Simulation summary

- BaP (#187), lattice parameters set to CaP values: DFT-PBEsol DOS within ~0.2 eV of EF 0.665 states/eV per atom, Fermi velocity averaged over the Fermi surface 2.534 10⁵ m/s